DFT results

- α-Al2O3 in R-3c, Ga on Al's site next to interstitial Cu, charge +2, spin 1/2, about C1 symmetry, nucleus: O with 1 Cu at 1.91 Å and 4 Al at 1.91 to 2.09 Å, 1.91 Å from the atom with the most spin: PBEsol on HSE06 geometries isotropic ¹⁷O HFCC -32.5 MHz, anisotropic part b of the ¹⁷O hyperfine interaction (A∥ = a_iso + 2b) -19.8 MHz, nuclear quadrupole coupling constant of ¹⁷O 2.70 MHz, ∫(ρ↑ − ρ↓) dV over the atom's Voronoi cell 0.113 electrons
- (La, H)-codoped Pbcn Hf₀.₅Zr₀.₅O₂ with 3.12% of the cations replaced by La and 1.56% of the anions by H, no applied stress, one SQS realization with cell contents Zr₁₆Hf₁₅LaO₆₃H: r2SCAN meta-GGA (remark: not checked against measurements) theoretical energy gap (counting any defect levels) 4.9 eV